{"compound": "ZrSn2S2Se4", "space_group": "Cm, No. 8", "method": "PET-MAD-S 1.6+D3(BJ) (machine-learned potential)", "bulk modulus [GPa]": 35}
{"compound": "Sr4AgAu3Bi4", "space_group": "P-43m", "method": "DFT-PBEsol", "bulk modulus [GPa]": 50}